Calculated properties

- Hf<sub>2</sub>V<sub>3</sub>Os (R-3m): r²SCAN mean atomic volume 16 Å3/atom
- NaCrTe2 (P-3m1): LDA mean atomic volume 24 Å3/atom
- RbKCdO<sub>2</sub> (I4mm), -1.5% biaxial strain in the (001) plane: PBEsol+D3(BJ) mean atomic volume 21 Å3/atom
- NbFe<sub>6</sub>Ge<sub>4</sub>Si<sub>2</sub> (P6/mmm): PET-OMat-S (machine-learned potential) mean atomic volume 13 Å3/atom
- Bi<sub>3</sub>RuMn<sub>2</sub>O<sub>9</sub> (C2/m): PET-OMat-S (machine-learned potential) mean atomic volume 13 Å3/atom
- CaSb (P6<sub>3</sub>/mmc), +1.5% biaxial strain in the (0001) plane: WC (remark: doubtful: the k-mesh, or the interpolation on it, may be too coarse) mean atomic volume 32 Å3/atom
- YScTaNbO8 (P2), +2% uniaxial strain along [100]: MACE-MPA-0 (machine-learned potential) mean atomic volume 13 Å3/atom
- CH4N2O (P21212): vdW-DF3-opt2 mean atomic volume 8 Å3/atom